DFT results

Within DFT (r2SCAN), the (331) surface of TmCu4Ag (F-43m) is found to have an E_surf of 1.67 J m-2.